Simulation summary

## LiIn₇Ge₇O₂₈S (P1)
r2SCAN results
crystallographic density D_x: 5.33 g/cm3
E_hull (compound itself excluded from the hull): 50 meV/atom
cohesive energy (E_coh): 4.67 eV atom⁻¹